Computed values

[PET-OMAD-S (machine-learned potential)] Ta₂CuAl [Pmmm]: G_Hill = 57.60 GPa, Hill-averaged Young's modulus = 155.0 GPa, Poisson's ratio from the Hill-averaged bulk and shear moduli = 0.345, speed of sound (longitudinal, polycrystalline) = 4.476 km/s, polycrystalline transverse sound velocity = 2.176 km/s, θD from elastic constants = 292.3 K
[PET-OMAD-S+D3(BJ) (machine-learned potential)] WMoSe₃Te [Pmn2₁]: G_Hill = 32.00 GPa, Hill-averaged Young's modulus = 83.36 GPa, Poisson's ratio from the Hill-averaged bulk and shear moduli = 0.302